First-principles data

At the BEEF-vdW + harmonic transition-state theory on rescaled rev-vdW-DF2 geometries and vibrations level, inward transport of atomic boron at the silicon-terminated (112) facet of WSi2 in its tetragonal form (1.2 B atoms/nm², from its most stable site up to 2.15 Å deep to that 2.15 to 4.3 Å deep) (remark: not checked against measurements; a lower route may have been missed; the saddle leads to a state with a displaced host atom) shows a common logarithm of the first-order rate constant (s⁻¹) at 200 °C of -0.2, a common logarithm of the first-order rate constant (s⁻¹) at 300 °C of 2.1 and a common logarithm of the first-order rate constant (s⁻¹) at 400 °C of 3.7.
According to r²SCAN, an unsaturated bond on a Ge atom bonded to three other Ge atoms, close to the interface of GeO2 on Ge(001) (1.5 Å into the Ge from interface 2, total charge 0, reaction: Ge-H + HF → Ge-F + H2) (remark: one path at one site in one model; the reactants have a lower arrangement; not checked against measurements) has an initial state (IS) energy with the noninteracting neutral passivated defect and HF gas molecule as the reference of -0.13 eV.